Simulation summary

crystal  space group  functional  result
Zr2GaAl3  R-3m  r²SCAN  permittivity at 633 nm (ε1) 3.1; permittivity at 633 nm (ε2) 31
Ti2NbPtN  P4/mmm  r²SCAN  mean Bader charge (Ti) 1.49 e; mean Bader charge (Nb) 1.34 e; mean Bader charge (Pt) -2.36 e; mean Bader charge (N) -1.95 e
NiMnSnTe3  Cmcm  r2SCAN+rVV10  site moments (Mn) 3.92 μB
SrPd2P2  P4/mmm  r²SCAN  bulk modulus 100 GPa
LaAu4Si2  Cmmm  r²SCAN  interband ε2 (3 eV) 12; interband ε2 (5 eV) 6.6
CaMg3In2  C2/m  r²SCAN  colour CIELAB (L*) 87; colour CIELAB (a*) 0.00; colour CIELAB (b*) -1; colour CIELAB (C*) 1
Y2Rh3PdGa4  P-4m2  r²SCAN  elastic constant (C11) 158 GPa; elastic constant (C12) 116 GPa; elastic constant (C13) 124 GPa; elastic constant (C33) 173 GPa; elastic constant (C44) 33.1 GPa; elastic constant (C66) 38.9 GPa
Li2Ca3N6  Pmma  r²SCAN  mean Bader charge (Li) 0.88 e; mean Bader charge (Ca) 1.39 e; mean Bader charge (N) -0.93 e
Zr5Au3  P4/mmm  r²SCAN  energy of formation -0.46 eV per atom
CaPdAgGe2  I-4m2  r²SCAN  mean Bader basin volume (Ca) 14.3 Å³; mean Bader basin volume (Pd) 21.4 Å³; mean Bader basin volume (Ag) 20.1 Å³; mean Bader basin volume (Ge) 20.8 Å³
C6H8MnO4S2  P21212  r2SCAN+rVV10 shifted to the HSE06 gap  refractive index at long wavelengths 1.74; electronic permittivity 3.02; refractive index at 589 nm 1.76; birefringence at long wavelengths 0.110; birefringence at 589 nm 0.116; Abbe number 49
Y3RhPd2InSn2  Amm2  r²SCAN  electrons per atom (filled shells, In 5s) 1.1; band centre from the Fermi level (filled shells, In 5s) -5.80 eV; electrons per atom (filled shells, In 5p) 2.3; band centre from the Fermi level (filled shells, In 5p) -2.23 eV; electrons per atom (filled shells, Sn 5s) 1.3; band centre from the Fermi level (filled shells, Sn 5s) -7.80 eV
Zr2MnZn16  R3m  r²SCAN  shear modulus 67.0 GPa; Young's modulus 167 GPa; Poisson ratio 0.25; density 7.60 g/cm³; hydrostatic bulk modulus 109 GPa; universal anisotropy index 0.03
Y4PtS3  Cmmm  r²SCAN  elastic constant (C44) 36.9 GPa; elastic constant (C55) 75.0 GPa; elastic constant (C66) 33.7 GPa
Ca8Rh2Au3  Cmmm  r²SCAN  states at the Fermi level 0.36 per eV per atom
MnP3O9  Pccn  r2SCAN+U  energy of formation -2.35 eV per atom
Ba6Pt2Se  R3  r²SCAN  electrons per atom (filled shells, Ba 5p) 6.0; band centre from the Fermi level (filled shells, Ba 5p) -14.38 eV; electrons per atom (filled shells, Pt 5d) 9.5; band centre from the Fermi level (filled shells, Pt 5d) -2.91 eV; electrons per atom (filled shells, Se 4p) 5.5; band centre from the Fermi level (filled shells, Se 4p) -3.39 eV
NaAuNpTe3  Cmcm  r2SCAN+rVV10  distance to the next valence band of its spin 0.02 eV
Co2NiPtN  P4/mmm  r²SCAN  electrons per atom (filled shells, Co 3d) 7.5; band centre from the Fermi level (filled shells, Co 3d) -2.91 eV; electrons per atom (filled shells, Ni 3d) 8.7; band centre from the Fermi level (filled shells, Ni 3d) -2.28 eV; electrons per atom (filled shells, Pt 5d) 9.2; band centre from the Fermi level (filled shells, Pt 5d) -3.16 eV
MgTiPd  P4/nmm  r²SCAN  field gradient Vzz (Mg) -0.05 ×10²¹ V/m²; field gradient's asymmetry (Mg) 0.00; quadrupole coupling size (Mg) 0.261 MHz; highest NQR line (Mg) 0.078 MHz; field gradient Vzz (Ti) 0.88 ×10²¹ V/m²; field gradient's asymmetry (Ti) 0.00
AgCuTiS3  P21/m  r²SCAN  energy of formation -0.84 eV per atom
CuNiP2O7  P-1  r2SCAN+U  field gradient Vzz (Cu) -17.7 ×10²¹ V/m²; field gradient's asymmetry (Cu) 0.45; quadrupole coupling size (Cu) 94.4 MHz; highest NQR line (Cu) 48.8 MHz; field gradient Vzz (Ni) 2.54 ×10²¹ V/m²; field gradient's asymmetry (Ni) 0.97
Mg6AuGa5  Cmmm  r²SCAN  mean Bader charge (Mg) 1.57 e; mean Bader charge (Au) -2.23 e; mean Bader charge (Ga) -1.43 e
Tl3Sr2US6  C2/m  r2SCAN+rVV10  energy above hull 0.0 meV/atom; cohesive energy 4.45 eV/atom; density 6.07 g/cm³; formation energy with spin-orbit coupling -1.473 eV/atom